DFT results

compound  symmetry  functional  magnetic moment [μB per atom]
MnAl  No. 221  DFT-PBEsol  0.90